Computed values

transition state for the gas-phase protolysis reaction NiCl<sub>2</sub> + HBr → NiBrCl + HCl, reaction path with spin multiplicity 3 by ωB97X-D3(BJ) -> H-Cl distance (forming bond) 1.61 Å, H-Cl Mayer bond order (forming bond) 0.40
H<sub>2</sub>* → 2 H* on CHC-precovered Rh(111) (4.0 CHC/nm²), A = 1.01 nm² by harmonic transition-state theory on RPBE//rev-vdW-DF2 (remark: the surface itself rearranges; an adsorbed state may be short-lived) -> log10 of the forward rate constant in s⁻¹ (200 °C) 13.0, log10 of the forward rate constant in s⁻¹ (300 °C) 13.1, log10 of the forward rate constant in s⁻¹ (400 °C) 13.1